Calculated properties

Task: estimate the transition-state theory on RPBE with PBEsol's prefactor result for a single Ge adatom on Zr(0001) (remark: the same calculation in r2SCAN+rVV10 missed its lab check on barriers; the program warned about an electronic state; the slab's magnetism may be an artefact; only a scale, as the barrier is under 3 kT).
Answer: per-path rate constant for hopping in the lowest-barrier direction at 250 °C 3.9e+11 s⁻¹ and per-path rate constant for hopping in the lowest-barrier direction at 400 °C 6.4e+11 s⁻¹

Q: What does RPBE give for a single Co adatom at a close-packed step of Rh(100) (remark: the same calculation in r2SCAN+rVV10 missed its lab check on barriers)?
A: The Ea for hopping on the upper terrace is 0.808 eV, the activation energy for adatom hopping along the foot of the step is 0.653 eV, the step-descent barrier by hopping, from the upper step edge is 1.013 eV, the additional step-edge barrier for hopping down, taken as descent saddle energy minus terrace saddle energy is 0.322 eV, the Eex for descent of the step (from the upper edge) is 0.871 eV and the excess energy of the exchange-descent transition state over the terrace-diffusion transition state is 0.180 eV.